First-principles data

r²SCAN gives Ba3Hf4Ta4O21 (P3c1) a ΔH_f of -3.46 eV/atom. HSE06 gives In2GeS (I-42d) a ΔH_f of -0.29 eV/atom.